{"compound": "Ga3Te2Se", "system": "2D sheet, biaxially strained in plane by +3%", "method": "PET-OMAD-S+D3(BJ) (machine-learned potential)", "total energy per atom referenced to zero strain [meV per atom]": 11.25, "mean in-plane 2D stress (positive = tensile) [N/m]": 1.519}
{"compound": "alpha-SnSe", "space_group": "Pnma", "system": "-1.6% biaxial strain in the (100) plane", "method": "rev-vdW-DF2", "total energy per atom referenced to zero strain [meV per atom]": 3.854, "mean in-plane stress σ_∥ (positive = tensile) [GPa]": -1.435}
{"compound": "C2Si3", "space_group": "Cm", "system": "uniaxially strained by -3.6% along [100], zero transverse strain", "method": "Tersoff (force field)", "total energy per atom referenced to zero strain [meV per atom]": 28.58, "uniaxial normal stress (compression negative) [GPa]": -22.64}
{"compound": "TaNb5As2P4", "space_group": "Imm2", "system": "biaxial ε_∥ = +0.5%, (001) plane", "method": "PBEsol", "total energy per atom referenced to zero strain [meV per atom]": 0.841, "mean in-plane stress σ_∥ (positive = tensile) [GPa]": 1.859}
{"compound": "MgAl intermetallic", "space_group": "R-3m", "system": "+0.5% axial strain in the [1-100] direction", "method": "PET-OMat-S (machine-learned potential)", "total energy per atom referenced to zero strain [meV per atom]": 0.102, "uniaxial normal stress (compression negative) [GPa]": 0.358}
{"compound": "In2Ga2PAs3", "space_group": "Pm", "system": "biaxial ε_∥ = -1.2%, (001) plane", "method": "PBEsol", "total energy per atom referenced to zero strain [meV per atom]": 3.017, "mean in-plane stress σ_∥ (positive = tensile) [GPa]": -1.589}
{"compound": "cubic argentous oxide", "space_group": "Pn-3m", "system": "uniaxially strained by +1.5% along [110], zero transverse strain", "method": "PBEsol", "total energy per atom referenced to zero strain [meV per atom]": 0.801, "uniaxial normal stress (compression negative) [GPa]": 1.250}
{"compound": "cadmium diiodide", "system": "2D sheet, biaxially strained in plane by -0.8%", "method": "PBE+D3", "total energy per atom referenced to zero strain [meV per atom]": 0.834, "mean in-plane 2D stress (positive = tensile) [N/m]": -0.318}
{"compound": "B1 iron monoxide", "system": "uniaxially strained by +4.5% along [111], zero transverse strain", "method": "CHGNet 0.3.0 (machine-learned potential)", "total energy per atom referenced to zero strain [meV per atom]": 7.707, "uniaxial normal stress (compression negative) [GPa]": 7.044}
{"compound": "WMo2S6", "system": "sheet, +3.6% biaxial strain in its plane", "method": "Stillinger-Weber (force field)", "total energy per atom referenced to zero strain [meV per atom]": 29.00, "mean in-plane 2D stress (positive = tensile) [N/m]": 4.184}
{"compound": "Na2MoO4", "space_group": "Fd-3m", "system": "+2% biaxial strain in the (001) plane, other dimensions held", "method": "PBEsol", "total energy per atom referenced to zero strain [meV per atom]": 4.033, "mean in-plane stress σ_∥ (positive = tensile) [GPa]": 2.287}
{"compound": "Cd2SeTe", "space_group": "R-3m", "system": "biaxial ε_∥ = +1.2%, (0001) plane", "method": "PET-MAD-S 1.6 (machine-learned potential)", "total energy per atom referenced to zero strain [meV per atom]": 2.094, "mean in-plane stress σ_∥ (positive = tensile) [GPa]": 1.090}
{"compound": "lutetium scandium nitride (LuSc2N3)", "space_group": "Immm", "system": "uniaxially strained by +2.4% along [001], zero transverse strain", "method": "MACE-MPA-0 (machine-learned potential)", "total energy per atom referenced to zero strain [meV per atom]": 8.755, "uniaxial normal stress (compression negative) [GPa]": 9.459}
{"compound": "cuprite dicopper oxide", "system": "ε_biax = +2.4% in the (111) plane, all other strains zero", "method": "rigid-ion Morse (force field)", "total energy per atom referenced to zero strain [meV per atom]": 10.22, "mean in-plane stress σ_∥ (positive = tensile) [GPa]": 4.946}
{"compound": "cadmium magnesium sulfide (Cd2MgS3)", "space_group": "P3m1", "system": "biaxial ε_∥ = +2.4%, (0001) plane", "method": "PET-OMat-S (machine-learned potential)", "total energy per atom referenced to zero strain [meV per atom]": 8.307, "mean in-plane stress σ_∥ (positive = tensile) [GPa]": 2.164}
{"compound": "stannic sulfide", "space_group": "I-42d", "system": "biaxial ε_∥ = -3%, (100) plane", "method": "LDA", "total energy per atom referenced to zero strain [meV per atom]": 7.731, "mean in-plane stress σ_∥ (positive = tensile) [GPa]": -1.640}